Simulation summary

Crystal & Symmetry & Method & ρ$_{calc}$ [g cm⁻³] & Average nearest-neighbor distance ⟨d$_{NN}$⟩ [Å] & a-axis length [Å] & Lattice constant c [Å] & Average P-site bond length (4 nearest neighbors) [Å] \\
\hline
ordered Ga$_{0.5}$Al$_{0.5}$P & P3m1 & DFT-PBE & 3.155 & 2.382 & 3.884 & 6.389 & 2.385 \\